| crystal | space group | theory | wavelength (dip in reflectance) [nm] | reflectance (dip in reflectance) [%] |
|---|---|---|---|---|
| tetragonal CaPd5Bi2 | #139 | r2SCAN | 720 | 60 |
| monoclinic Ti3Ta2NbC6 | #12 | r2SCAN | 610 | 31 |